Simulation summary

Compound & Symmetry & System & Method & Remark & Result \\
\hline
CsCl-type FeSi & - & -0.5% uniaxial strain along [001] & PET-OMAD-S (machine-learned potential) & - & energy relative to the unstrained cell 0.206 meV/atom; uniaxial stress, positive in tension -1.356 GPa \\
cubic perovskite TlNiF3 & Pm-3m & -1% biaxial strain in the (110) plane & HSE & - & energy relative to the unstrained cell 1.242 meV/atom; mean in-plane stress, positive in tension -1.446 GPa \\
WIrO4 & Cmmm & +1% biaxial strain in the (100) plane & r²SCAN & doubtful & energy relative to the unstrained cell 3.876 meV/atom \\
BaSrAgBi & F-43m & +2% biaxial strain in the (111) plane & GGA-PBEsol & - & energy relative to the unstrained cell 4.777 meV/atom; mean in-plane stress, positive in tension 1.186 GPa \\
ZnSe & P42/mnm & -1.5% biaxial strain in the (100) plane & Stillinger-Weber (force field) & - & energy relative to the unstrained cell 3.482 meV/atom; mean in-plane stress, positive in tension -1.455 GPa \\
Nb4Al3 & I4/mmm & +1.5% biaxial strain in the (001) plane & PET-OMat-S (machine-learned potential) & - & energy relative to the unstrained cell 5.575 meV/atom; mean in-plane stress, positive in tension 3.362 GPa \\
HfMn2As2 & I4/mmm & +1% biaxial strain in the (110) plane & PET-OMat-S (machine-learned potential) & - & energy relative to the unstrained cell 1.959 meV/atom; mean in-plane stress, positive in tension 1.851 GPa \\
ordered Ga0.4Al0.6P & Cm & -1.5% uniaxial strain along [100] & rSCAN & - & energy relative to the unstrained cell 2.374 meV/atom; uniaxial stress, positive in tension -2.417 GPa \\
Hg5SSeTe3 & R3m & +0.8% biaxial strain in the (0001) plane & SOGGA & - & energy relative to the unstrained cell 0.942 meV/atom; mean in-plane stress, positive in tension 0.617 GPa \\
SnBiSe3 & R-3 & +1.6% biaxial strain in the (0001) plane, other dimensions held & r2SCAN+D3(BJ) & - & energy relative to the unstrained cell 4.261 meV/atom; mean in-plane stress, positive in tension 1.467 GPa \\
TaNi7 & Fm-3m & +3% uniaxial strain along [110] & r²SCAN & doubtful & energy relative to the unstrained cell 6.627 meV/atom; uniaxial stress, positive in tension 6.109 GPa \\
PtO2 & Pa-3 & -2.4% biaxial strain in the (111) plane & GGA-PBEsol & - & energy relative to the unstrained cell 21.21 meV/atom; mean in-plane stress, positive in tension -14.56 GPa \\